First-principles data

With MACE-MPA-0 (machine-learned potential), we obtain for RbCuMnTe2 (space group I-4m2, no. 119) a modulus of rigidity (Hill average) of 11.77 GPa, a Young's modulus (Voigt–Reuss–Hill average) of 30.05 GPa, an elastic tensor component C11 of 51.25 GPa, an elastic tensor component C12 of 8.38 GPa, an elastic tensor component C13 of 13.50 GPa and an elastic tensor component C33 of 31.80 GPa.
With PET-OMAD-S (machine-learned potential), we obtain for Ta2Nb2MoP5 (space group P-6m2, no. 187) (P-6m2 order with 20% unlike pairs) a modulus of rigidity (Hill average) of 107.4 GPa, a Young's modulus (Voigt–Reuss–Hill average) of 271.2 GPa, an elastic tensor component C11 of 259.6 GPa, an elastic tensor component C12 of 115.2 GPa, an elastic tensor component C13 of 158.6 GPa and an elastic tensor component C33 of 388.1 GPa.